r2SCAN predicts that Ta6NiRh [Pm-3] has an average Bader volume per Ta atom of 16.1 Å³, an average Bader volume per Ni atom of 15.9 Å³ and an average Bader volume per Rh atom of 20.3 Å³.
r2SCAN predicts that Pr2SiO4(CN2) [P-1] has an average Bader volume per Pr atom of 17.1 Å³, an average Bader volume per Si atom of 2.8 Å³, an average Bader volume per C atom of 6.3 Å³, an average Bader volume per O atom of 15.0 Å³ and an average Bader volume per N atom of 16.5 Å³.
r2SCAN predicts that Sc4RuAu3 [P4/mmm] has an average Bader volume per Sc atom of 10.7 Å³, an average Bader volume per Ru atom of 24.5 Å³ and an average Bader volume per Au atom of 27.0 Å³.
r2SCAN predicts that Rb2SrP2O7 [C2/c] has an average Bader volume per Rb atom of 25.5 Å³, an average Bader volume per Sr atom of 17.3 Å³, an average Bader volume per P atom of 2.9 Å³ and an average Bader volume per O atom of 17.3 Å³.
r2SCAN+rVV10 predicts that CsUS3 [P6_3/mmc] has an average Bader volume per Cs atom of 39.1 Å³, an average Bader volume per U atom of 18.4 Å³ and an average Bader volume per S atom of 34.0 Å³.
r2SCAN+rVV10 predicts that Fr2Zn2Se3 [C2/m] has an average Bader volume per Fr atom of 41.3 Å³, an average Bader volume per Zn atom of 14.7 Å³ and an average Bader volume per Se atom of 35.1 Å³.
r2SCAN gives Zr6Zn6N [Fd-3m] an average Bader volume per Zr atom of 17.4 Å³, an average Bader volume per Zn atom of 16.8 Å³ and an average Bader volume per N atom of 12.3 Å³.
r2SCAN gives VCo2Zn [Fm-3m] an average Bader volume per V atom of 9.7 Å³, an average Bader volume per Co atom of 12.7 Å³ and an average Bader volume per Zn atom of 11.4 Å³.